Formula & System & Theory & Remark & ¹⁷O QCC (C_Q) [MHz] & Electric-field-gradient (EFG) asymmetry η \\
\hline
amorphous InGaZnO$_4$ generated with a cooling rate of 270 K/ps & O atom (neighbours In at 2.06 Å (which has 5 O), In at 2.06 Å (5 O), In at 2.10 Å (5 O); 3.3 Å from the defect) at an O vacancy (charge 0; the missing O was bonded to 2 In and 1 Ga; nearest metals Ga at 1.6 Å, In at 1.7 Å, In at 2.5 Å, In at 3.5 Å and In at 3.5 Å) & r²SCAN & such values missed their lab check; a learned potential made the glass & 3.86 & 0.50 \\